Calculated properties

Task: estimate the r2SCAN meta-GGA result for CoPtNi<sub>6</sub>Si<sub>8</sub> (space group Pm, #6).
Answer: DOS near E<sub>F</sub> (about ±0.4 eV) 0.257 states/eV per atom

Task: estimate the r2SCAN meta-GGA result for an atomically thin sheet of NbMoTe<sub>4</sub>.
Answer: ⟨d<sub>NN</sub>⟩ 2.773 Å, out-of-plane distance between the outermost atoms 4.231 Å, a 3.369 Å, cell parameter along the b axis 6.564 Å and average Nb-site bond length (8 nearest neighbors) 2.863 Å

Task: estimate the PBE0 result for Na<sub>2</sub>La<sub>2</sub>SbCl<sub>5</sub> (space group I4/mmm, #139).
Answer: calculated minimum vertical band gap 1.134 eV

Task: estimate the HSE06 hybrid DFT result for K<sub>2</sub>MgCl<sub>2</sub>I<sub>2</sub> (space group I4/mmm, #139) (at 0.5 GPa).
Answer: calculated energy band gap 4.77 eV